Simulation summary

Q: What does GGA-PBEsol give for InGaS₂ (P2₁/m, monoclinic) (+1.6% biaxial strain in the (010) plane)?
A: The volume per atom is 27.5 Å3/atom.

Q: What does WC give for NaCaLaF₆ (P3, trigonal)?
A: The formation energy per atom is -3.76 eV per atom.